DFT results

When Ga on Be's site in Be2Ge2As3P (space group C2) is calculated with a hydrogen-like model (on r2SCAN's band mass) (remark: a hydrogen-like estimate), the HSE06 donor charge transition level below the conduction band minimum is 0.04 eV and the HSE06 trap depth of the deepest defect level, relative to the nearest band edge is 0.04 eV.
When an indium dopant on a beryllium site (In_Be) in tetragonal BeZnSi2As4 (space group I-4) is calculated with a hydrogen-like model (on r2SCAN's band mass) (remark: a hydrogen-like estimate), the HSE06 donor charge transition level below the conduction band minimum is 0.04 eV and the HSE06 trap depth of the deepest defect level, relative to the nearest band edge is 0.04 eV.
When interstitial H in AgHg2AlS4 (space group I-42m) is calculated with a hydrogen-like model (on r2SCAN's band mass) (remark: a hydrogen-like estimate), the HSE06 donor charge transition level below the conduction band minimum is 0.01 eV and the HSE06 trap depth of the deepest defect level, relative to the nearest band edge is 0.01 eV.
We ran the study of a defect in HSE06 (with r2SCAN+rVV10's lattice and size correction) on a carbon dopant on an arsenic site (C_As) in orthorhombic SbAsSe3 (space group Pnma) and found that its HSE06 donor charge transition level below the conduction band minimum is 0.11 eV and its HSE06 trap depth of the deepest defect level, relative to the nearest band edge is 0.11 eV.
When a vanadium dopant on a gallium site in monoclinic BaGa4O7 (space group C2/c) is calculated with the study of a defect in HSE06 (with r2SCAN's lattice and size correction), the HSE06 donor charge transition level below the conduction band minimum is 1.52 eV and the HSE06 trap depth of the deepest defect level, relative to the nearest band edge is 1.52 eV.
We ran the study of a defect in HSE06 (with r2SCAN's lattice and size correction) on a titanium dopant on a lutetium site (Ti_Lu) in orthorhombic Lu3TaO7 (space group C2221) and found that its HSE06 donor charge transition level below the conduction band minimum is 1.90 eV, its HSE06 defect acceptor level above the VBM is 3.98 eV and its HSE06 trap depth of the deepest defect level, relative to the nearest band edge is 1.90 eV.
When a substitutional phosphorus atom (P_Si) in silicon (Si) is calculated with a hydrogen-like model (on r2SCAN's band mass) (remark: a hydrogen-like estimate), the HSE06 donor charge transition level below the conduction band minimum is 0.03 eV and the HSE06 trap depth of the deepest defect level, relative to the nearest band edge is 0.03 eV.
We ran the study of a defect in HSE06 (with r2SCAN's lattice and size correction) on Ti on Ga's site in luzonite Ga3AlAs4 (space group P-43m) and found that its HSE06 donor charge transition level below the conduction band minimum is 1.24 eV, its HSE06 defect acceptor level above the VBM is 1.35 eV and its HSE06 trap depth of the deepest defect level, relative to the nearest band edge is 0.42 eV.
When a tin dopant on a calcium site (Sn_Ca) in calcium oxide (CaO) is calculated with the study of a defect in HSE06 (with r2SCAN's lattice and size correction), the HSE06 donor charge transition level below the conduction band minimum is 2.00 eV and the HSE06 trap depth of the deepest defect level, relative to the nearest band edge is 2.00 eV.
When In on Cu's site in CuHg2InSe4 (space group Cm) is calculated with a hydrogen-like model (on r2SCAN+rVV10's band mass) (remark: a hydrogen-like estimate), the HSE06 donor charge transition level below the conduction band minimum is 0.01 eV and the HSE06 trap depth of the deepest defect level, relative to the nearest band edge is 0.03 eV.
When interstitial zinc (Zn_i) in monoclinic Tl2HfO3 (space group P21/m) is calculated with a hydrogen-like model (on r2SCAN+rVV10's band mass) (remark: a hydrogen-like estimate), the HSE06 donor charge transition level below the conduction band minimum is 0.01 eV and the HSE06 trap depth of the deepest defect level, relative to the nearest band edge is 0.04 eV.
We ran the study of a defect in HSE06 (with r2SCAN's lattice and size correction) on an iron dopant on a magnesium site (Fe_Mg) in anti-bixbyite magnesium nitride and found that its HSE06 donor charge transition level below the conduction band minimum is 0.88 eV and its HSE06 trap depth of the deepest defect level, relative to the nearest band edge is 0.88 eV.